Compound & Space group & Case & Method & Remark & Result \\
\hline
amorphous Ga-Zn mixed oxide with a molar Ga-to-Zn ratio of 1:1 & - & Zn atom (bonded to 4 O; 2.79 Å from the defect) at interstitial H (charge +1; as a hydroxyl; nearest metals Ga at 2.4 Å, Ga at 2.5 Å, Zn at 2.8 Å, Zn at 2.8 Å and Ga at 3.0 Å) & r²SCAN & such values missed their lab check; a learned potential made the glass & ⁶⁷Zn NMR quadrupolar coupling parameter C_Q 23.6 MHz; ηQ 0.39 \\
(Si,Ce)-codoped HfO2 in the non-polar Pbcn phase, with Si on 3.12% and Ce on 3.12% of cation sites & - & stress-free, one quasi-random Hf30SiCeO64 cell & r²SCAN & not checked against measurements & min(apc, bpc, cpc) 4.906 Å; length of the middle pseudocubic axis 5.203 Å; longest pseudocubic lattice constant 5.711 Å \\
α-cristobalite SiO2(101) with 4.9 single silanols per nm² & - & band of the bend of CH bonded to two C and Ir (mixed with the twist of CH2 bonded to two C; the 3rd highest in wavenumber of 8 such; one mode per cell) at the reacting site after the step O-H* + Ir(EtCp)(cod) → O-Ir(cod)* + EtCpH (cod = 1,5-cyclooctadiene), 1.6 nm² cell & GGA-PBEsol & not checked against measurements; another conformer than in r2SCAN+rVV10; the product may have lower forms; rough, from few k-points & integrated IR absorption intensity per cell, summed over both in-plane polarisations 3.7 km/mol \\
H at an interstitial site in amorphous In-W oxide (In:W = 5:1 at. ratio) & - & - & r²SCAN & a learned potential made the glass; not checked against measurements & standard deviation across sites of the energy of a hydroxyl next to two trapped electrons relative to the hydride in charge state -1 0.37 eV \\
a free-standing (001) film of 6 cation layers cut from monoclinic (P21/c) ZrO2 & - & 2×1 cell, bare, doped with 2 Ga for Zr and 1 O vacancy per 54 Å² cell, dopants in the middle layers & r2SCAN on r2SCAN+rVV10 geometries & not checked against measurements; the doped film is only metastable & energy of solution per Ga ion, β-Ga2O3 taken up, monoclinic ZrO2 given off 0.929 eV per Ga; absolute change in vacuum-level offset upon doping 0.06 eV \\
amorphous multicomponent oxide with In, Ga and Zn cations in a mole ratio of 2:1:1 & - & O atom (bonded to 1 In, 1 Ga and 1 Zn; to 2 In, 1 Ga and 1 Zn without the defect; 3.07 Å from the defect) at interstitial H (charge +1; as a hydroxyl; nearest metals Zn at 2.5 Å, In at 2.6 Å, Zn at 2.7 Å, Ga at 2.9 Å and Zn at 2.9 Å) & r²SCAN & such values missed their lab check; a learned potential made the glass; includes a lasting rearrangement of the glass & ¹⁷O NMR quadrupolar coupling parameter C_Q 4.20 MHz; ηQ 0.47 \\
3C-SiC & - & Mn interstitial, charge +2, 5 unpaired electrons & HSE & - & diagonal element of the isotropic on-site force-constant matrix of Mn 26.1 eV/Å² \\
Mg-substituted rocksalt CaO (4 Mg_Ca per 16-f.u. cell) & - & one quasi-random cell, stress-free, space group Cm, pseudocubic axes a ≤ b ≤ c & DFT-LDA & not checked against measurements; includes local shifts around the defects & mean Ca polar displacement ⟨ua⟩ 0.001 Å; average Ca polar off-centering along b 0.001 Å; site-averaged Ca polar displacement δc 0.008 Å; ionic polarisation using formal charges 1.8 μC/cm² \\
cubic Dy2O3 & No. 206 & Cr interstitial, with the pure elements as reservoirs & r2SCAN with HSE06 band edges & a lower state may be missing; an unsure finite-size correction; the guest's 4f shell is frozen; not checked against measurements & defect formation enthalpy with the Fermi energy at midgap 1.26 eV; stable charge state q at midgap EF 3 e \\
wurtzite ZnO(10-10) fluorinated to 11.9 F/nm² & - & F atom (in F6W; bonded to W; one of 2 alike) of reacted WF6 (split into F5W (on O and Zn) and F (on Zn)), coverage 0.75 per nm² & PBEsol ΔSCF on r2SCAN+rVV10 geometries & its lab check passed, but had no case like this; the surface is metastable, as it has a lower form; other products may be lower; less sure, as electrons probably drifted into a level that the hole pulls down & F 1s core-level binding energy (CLBE, from the surface's pre-adsorption vacuum level, aligned to one measured peak) 691.91 eV \\
cleavage of the Si–N bond of the silicon nitride cluster model Si(NH2)2(OH)-NHSiH3 by H3PO4 in aqueous solution & - & 6 further explicit waters, etchant at 1 mol/L, associative path & LC-ωPBE-D3(BJ)/SMD//B3LYP-D4 & this method missed its lab check; the change with temperature is unreliable; probably overstates the barrier, as another protonated group would leave first; another path, with a much lower barrier, may be taken instead; ωB97M-V's Si-N barriers are far below those from measured etch rates & log₁₀(k_TST/s⁻¹) per bond (80 °C, [etchant] = 1 M) 6.5; log₁₀(k_TST/s⁻¹) per bond (160 °C, [etchant] = 1 M) 7.9 \\
the gas-phase silylation CoCl2 + Si2H6 → Co(SiH3)Cl + SiH3Cl & - & - & transition-state theory with Eckart tunneling on PW6B95-D3(BJ)//ωB97X-D3(BJ) & not checked against measurements & decadic logarithm of the reaction rate constant in cm³ per molecule per second at 100 °C in the high-pressure limit -22.9; decadic logarithm of the reaction rate constant in cm³ per molecule per second at 200 °C in the high-pressure limit -20.8; decadic logarithm of the reaction rate constant in cm³ per molecule per second at 300 °C in the high-pressure limit -19.5; decadic logarithm of the reaction rate constant in cm³ per molecule per second at 400 °C in the high-pressure limit -18.5 \\
the reaction SiH2OCH(CH3)2* → CH3CH(CH3)O* + SiH2* on Si/Ti-terminated Ti5Si3(0001) & - & - & harmonic transition-state theory on rev-vdW-DF2 & this method missed its lab check on barriers; the program warned about an electronic state; the barrier may be too low, as DFT didn't follow the whole path & log10 kf(200 °C) in s⁻¹ 8.4; log10 kf(300 °C) in s⁻¹ 9.2; log10 kf(400 °C) in s⁻¹ 9.9; log10 of the reverse rate constant in s⁻¹ at 300 °C, per site at unit coverages 0.9 \\
Nb in place of one Co atom 4.3 Å below the Co/Si-terminated CoSi(100) surface & - & - & RPBE on rescaled rev-vdW-DF2 geometries & the same calculation in rev-vdW-DF2 missed its lab check on pure metals; the clean slab may be magnetic & formation energy of substitutional Nb on the Co site, referenced to solid Nb and ferromagnetic solid Co 2.33 eV \\
cubic OsSi & No. 221 & freestanding (110) thin film (t = 1.87 nm), 9 atomic layers & r²SCAN & not checked against measurements & formation energy per atom relative to the parent bulk crystal at 0 K 0.158 eV atom⁻¹; surface excess energy based on nominal area at 0 K 1.87 J/m2 \\
the reaction Ni(CH2CHCH2)2* → Ni(CH2CHCH2)(CH2CCH2)* + H* on Ni-terminated δ-Ni2Si(100) (axes b < a < c) precovered with 22.9 Ni per nm² & - & 1.05 nm² cell & r2SCAN+rVV10//rev-vdW-DF2 & the same calculation in rev-vdW-DF2 missed its lab check on clean surfaces' barriers; may include the slab's own magnetism; close to its periodic image, so may depend on the cell's size; an adsorbed state may be short-lived; the program warned about an electronic state; only an estimate, as no saddle converged & Ea from the adsorbed reactant 0.90 eV \\
tetragonal IrO2 & No. 136 & rutile-type structure, in tension along [001], other stresses relaxed & RPBE & not checked against measurements; in r2SCAN an instability sets in before the peak & ε_eng at peak tensile stress 15 % \\
inward migration of F at the NiSi2(111) surface with Si termination & - & the most weakly bound atom of an adsorbed layer of 5.9 F atoms/nm² (3 per cell), with the others left on the surface, from its most stable site up to 2.58 Å deep to that 2.58 to 5.16 Å deep & BEEF-vdW + harmonic transition-state theory on rescaled rev-vdW-DF2 geometries and vibrations & not checked against measurements; a whole plane shifted sideways, so it may depend on the slab's size & log₁₀(k/s⁻¹) at 200 °C 2.8; log₁₀(k/s⁻¹) at 300 °C 4.5; log₁₀(k/s⁻¹) at 400 °C 5.7 \\
the reaction AlH3(N(CH3)3)* → AlH3* + N(CH3)3* on Rh(111) precovered with 1.3 hfac per nm² & - & 1.57 nm² cell, hfac: hexafluoroacetylacetonate & optB88-vdW//rev-vdW-DF2 & the same calculation in rev-vdW-DF2 missed its lab check on clean surfaces' barriers; the clean surface was searched harder than the layer; only an estimate, as no saddle converged; the clean surface's value is doubtful; the clean surface's cell may differ in width & coverage-induced shift of the transition-state energy from its clean-surface value, both relative to the gas phase 0.61 eV \\
Si(100)-2×1 surface saturated with H–Si–Si–OH dimers, all oriented the same way within a row & - & Cl atom (bonded to Si of the surface) of reacted PCl3 (split into Cl2P (on Si) and Cl (on Si)), coverage 0.85 per nm² & HSE06 ΔSCF on r2SCAN+rVV10 geometries & not checked against measurements; the surface is metastable, as it has a lower form; other products may be lower & Cl 2p3/2 binding energy shift relative to Cl bonded to P in gas-phase PCl3 -2.51 eV \\
oxidative addition reaction RhCl3 + H2O → RhH(OH)Cl3 in the gas phase & - & - & ωB97X-D3(BJ) & a ground state's spin is unsure & Δ‡S at 298 K and 1 bar (triplet path, vs. separated reactants) -137.1 J/(mol K); ΔZPE‡ relative to separated reactants (triplet path) -2.6 kJ/mol \\
wurtzite GaN & P63mc & Li on Ga's site next to S on N's site, charge 0, spin 1/2, about Cs symmetry & PBEsol on HSE06 geometries & - & total net spin on gallium atoms 0.01 electrons; total net spin on lithium atoms 0.02 electrons; total net spin on nitrogen atoms 0.94 electrons; total net spin on sulfur atoms 0.03 electrons \\
a P vacancy near the interface of pseudomorphic In0.5Ga0.5P on GaAs(001) & - & 3.5 Å into the In0.5Ga0.5P from interface 1, at a site bonded to 2 Ga + 2 In & HSE & one site in one model; one charge is only metastable; includes a wider rearrangement of the stack; not converged with the cell's size; this method missed its lab check & (-2/-3) charge transition level above the VBM of In0.5Ga0.5P 1.68 eV; energy from the -2/-3 defect transition level up to the In0.5Ga0.5P CBM 0.08 eV \\
gadolinium-doped HfO2 in the polar Pca2_1 phase, Gd on 12.5% of cation sites with compensating V_O on 3.12% of O sites & - & clamped to the polar phase's (111) plane at +2% biaxial strain, in its own lowest orientation, one quasi-random Hf28Gd4O62 cell & HSE06 on r2SCAN+rVV10 geometries & not checked against measurements; 4f levels left out & calculated bandgap energy (counting any defect levels) 5.37 eV \\